DFT results

| Formula | Symmetry | System | Functional | Remark | Result | observed |
|---|---|---|---|---|---|---|
| Ni2AlAs | Pmc21 | -3% biaxial strain in the (010) plane, other dimensions held | PET-OMat-S (machine-learned potential) | - | E<sub>strain</sub> 26.78 meV atom⁻¹; mean biaxial stress (tension positive) -11.40 GPa | - |
| CoIr<sub>2</sub>Ru<sub>3</sub> | C2/m | ε<sub>biax</sub> = -0.5% in the (100) plane | GGA-PBEsol | - | electronic density of states near the Fermi level (within about 0.2 eV) 1.026 states/eV per atom; spin polarisation near the Fermi level 1.02 %; highest spin magnetic moment among all atomic sites 0.354 Bohr magnetons; E<sub>strain</sub> 1.484 meV atom⁻¹; mean biaxial stress (tension positive) -3.566 GPa | - |
| ThB6 | Pm-3m | -1.6% biaxial strain in the (001) plane | r²SCAN | - | min. optical phonon freq. at Γ (imag. as negative) 187.5 cm⁻¹ | - |
| AgCu<sub>2</sub>In | F-43m | - | GGA-PBEsol | - | electronic density of states near the Fermi level (within about 0.2 eV) 0.268 states/eV per atom; average Fermi velocity 12.81 10⁵ m/s | - |
| t-zirconium(IV) oxide | - | [001] axis strained uniaxially by -3% | rigid-ion Morse (force field) | doubtful: this method may have relaxed the cell to another structure than the given one | E<sub>strain</sub> 20.57 meV atom⁻¹; uniaxial stress σ (positive in tension) -20.20 GPa | - |
| MoSe<sub>3</sub>TeW | P3m1 | -3.6% (0001) biaxial strain, out-of-plane dimension fixed | DFT-LDA | - | directional harmonic mean hole mass ⟨1/m<sub>h</sub>*⟩⁻¹ 2.370 m₀ | - |
| gallium monosulfide (GaS) | - | 2D form, +1% in-plane uniaxial strain perpendicular to the shortest lattice vector, other dimensions fixed | PET-MAD-S 1.6 (machine-learned potential) | - | min. optical phonon freq. at Γ (imag. as negative) 69.03 cm⁻¹ | - |
| B<sub>5</sub>InN<sub>4</sub>P<sub>2</sub> | Amm2 | - | r2SCAN+D3(BJ) | - | E<sub>f</sub> 0.05 eV atom⁻¹ | - |
| Ga<sub>3</sub>LuO<sub>6</sub> | Cm | ε<sub>biax</sub> = +1.2% in the (010) plane | GGA-PBE | - | CBM effective mass 0.26 m₀ | - |
| disodium telluride (Na<sub>2</sub>Te) | P6<sub>3</sub>/mmc | - | GGA-PBE | - | D<sub>calc</sub> 3.383 g cm⁻³; average nearest-neighbor distance 3.186 Å; cell parameter a 5.233 Å; c-axis length 7.186 Å; mean distance d<sub>avg</sub> of the 3 nearest atoms from the Te site 3.021 Å | Na2Te (Fm-3m): density = 2.9 g/cm³ |
| sodium metatantalate (NaTaO<sub>3</sub>) | R-3 | - | HSE06@PBE | - | calculated E<sub>g</sub>^dir 6.562 eV | NaTaO3 (perovskite, Pnma): band gap = 4.0 eV (approximate) |
| InLaRh<sub>2</sub>Sb | I4mm | - | GGA-PBEsol | - | mean atomic volume 21.5 Å^3/atom | - |